Simulation summary

1. AlSb (F-43m) at a substitutional Sn doping level of 5.4×10²⁰ cm⁻³ (Al-site dopant fraction x = 3.12%), neutral impurity under periodic boundary conditions, site-symmetry group -43m, cell constrained to the undoped r2SCAN+rVV10 lattice: r2SCAN meta-GGA (remark: not checked against measurements) average first-shell distance around tin 2.855 Å, Sn off-center displacement 0.00 Å, mean undoped-host bond length at the substitution site 2.667 Å